Calculated properties

When ordered Sc0.5Al0.5BN2 (Pm, #6) (-3% [001] uniaxial strain) is calculated with DFT (LDA), the computed minimum direct band gap is 2.222 eV.